Computed values

a-Si0.9B0.1O0.653N0.865 by r2SCAN+rVV10 (remark: a learned potential made the glass) → mean Born charge (B) 2.02 e, mean Born charge (N) -2.22 e, mean Born charge (O) -1.87 e, mean Born charge (Si) 3.28 e
a-Si30Te50S20 by r2SCAN+rVV10 (remark: a learned potential made the glass) → mean Born charge (S) -1.59 e, mean Born charge (Si) 2.07 e, mean Born charge (Te) -0.61 e
a-Hf0.54Sc0.46O0.708N0.708 by r2SCAN+rVV10 (remark: a learned potential made the glass) → mean Born charge (Hf) 4.70 e, mean Born charge (N) -3.33 e, mean Born charge (O) -2.71 e, mean Born charge (Sc) 3.71 e
amorphous Al86La8Y6 oxynitride with 30% N by r2SCAN+rVV10 (remark: a learned potential made the glass) → mean Born charge (Al) 2.64 e, mean Born charge (La) 3.94 e, mean Born charge (N) -2.34 e, mean Born charge (O) -2.07 e, mean Born charge (Y) 3.58 e
amorphous 27.6La2O3·50.7HfO2·21.6Al2O3 by r2SCAN+rVV10 (remark: a learned potential made the glass) → mean Born charge (Al) 2.80 e, mean Born charge (Hf) 4.73 e, mean Born charge (La) 4.11 e, mean Born charge (O) -2.36 e
amorphous 21.2Ta2O5·8.5TiO2·70.3TeO2 by r2SCAN+rVV10 (remark: a learned potential made the glass) → mean Born charge (O) -2.36 e, mean Born charge (Ta) 6.43 e, mean Born charge (Te) 4.37 e, mean Born charge (Ti) 5.20 e
amorphous 66SnO2·29ZnO·5SiO2 by r2SCAN+rVV10 (remark: a learned potential made the glass) → mean Born charge (O) -2.03 e, mean Born charge (Si) 3.32 e, mean Born charge (Sn) 4.02 e, mean Born charge (Zn) 2.24 e
amorphous Al63Si37 oxynitride with 11% N by r2SCAN+rVV10 (remark: a learned potential made the glass) → mean Born charge (Al) 2.78 e, mean Born charge (N) -2.10 e, mean Born charge (O) -1.80 e, mean Born charge (Si) 3.16 e
amorphous 67In2O3·21.7Ga2O3·11.3SnO2 by r2SCAN+rVV10 (remark: a learned potential made the glass) → mean Born charge (Ga) 2.99 e, mean Born charge (In) 3.26 e, mean Born charge (O) -2.12 e, mean Born charge (Sn) 4.00 e
amorphous In35Sn35Ge30 oxide by r2SCAN+rVV10 (remark: a learned potential made the glass) → mean Born charge (Ge) 3.60 e, mean Born charge (In) 3.36 e, mean Born charge (O) -2.01 e, mean Born charge (Sn) 4.02 e
amorphous Sb26Ge18Se56 by r2SCAN+rVV10 (remark: a learned potential made the glass) → mean Born charge (Ge) 2.31 e, mean Born charge (Sb) 2.43 e, mean Born charge (Se) -1.88 e
amorphous Bi44Te56 oxide by r2SCAN+rVV10 (remark: a learned potential made the glass) → mean Born charge (Bi) 4.32 e, mean Born charge (O) -2.34 e, mean Born charge (Te) 4.05 e
a-Si43N29H28 (ρ = 2.331 g/cm³) by r2SCAN+rVV10 (remark: a learned potential made the glass) → mean Born charge (H) -0.40 e, mean Born charge (N) -2.70 e, mean Born charge (Si) 2.06 e
a-Ge37Se63 by r2SCAN+rVV10 (remark: a learned potential made the glass) → mean Born charge (Ge) 2.35 e, mean Born charge (Se) -1.38 e
amorphous Bi69Si16Nb15 oxide by r2SCAN+rVV10 (remark: a learned potential made the glass) → mean Born charge (Bi) 3.98 e, mean Born charge (Nb) 5.75 e, mean Born charge (O) -2.42 e, mean Born charge (Si) 3.59 e
amorphous 65.2HfO2·8.7Al2O3·17.4ZrO2·8.7BaO by r2SCAN+rVV10 (remark: a learned potential made the glass) → mean Born charge (Al) 2.98 e, mean Born charge (Ba) 2.87 e, mean Born charge (Hf) 4.85 e, mean Born charge (O) -2.39 e, mean Born charge (Zr) 4.96 e